ZnAl$_2$Se$_2$S$_2$ [P$\bar{4}$] was studied in HSE06, where its energy of formation equals -1.06 eV per atom.

Within LDA, SiTe$_3$ [P4/mmm] is found to have a volume of 27.4 Å³ per atom.